Calculated properties

Task: estimate the r2SCAN-D4//ωB97X-D3(BJ) result for the gas-phase dissociation YCl2(NHtBu) → YCl2 + NHtBu (remark: not checked against measurements).
Answer: D_0 3.94 eV

Q: What does B2GP-PLYP-D3(BJ)//ωB97X-D3(BJ) give for the gas-phase dissociation NbF5(NMe3) → NbF4(NMe3) + F (remark: not checked against measurements)?
A: The D_0 is 5.39 eV.

Q: What does PBE0-D3(BJ)//ωB97X-D3(BJ) give for the gas-phase dissociation La(NH2)(NMe2)2 → La(NH2)(NMe2) + NMe2 (remark: not checked against measurements)?
A: The D_0 is 3.33 eV.

Q: What does PBE0-D3(BJ)//ωB97X-D3(BJ) give for the gas-phase dissociation WOCl4(py) → WCl4(py) + O (py: pyridine) (remark: not checked against measurements)?
A: The D_0 is 5.62 eV.

Q: What does CCSD(T)//ωB97X-D3(BJ) give for the gas-phase dissociation SnCl2(NHMe2) → SnCl(NHMe2) + Cl (remark: not checked against measurements)?
A: The D_0 is 4.17 eV.

Q: What does CCSD(T)//ωB97X-D3(BJ) give for the gas-phase dissociation Sc(vinyl)3 → Sc(vinyl)2 + C2H3 (remark: not checked against measurements)?
A: The D_0 is 3.80 eV.

Task: estimate the r2SCAN-D4//ωB97X-D3(BJ) result for the gas-phase dissociation Nb(tBu)F4 → Nb(tBu)F3 + F (remark: not checked against measurements).
Answer: D_0 5.54 eV

Task: estimate the r2SCAN-D4//ωB97X-D3(BJ) result for the gas-phase dissociation FeCpEt(CO)2 → FeCpEt(CO) + CO (remark: not checked against measurements; a ground state's spin is unsure).
Answer: D_0 1.65 eV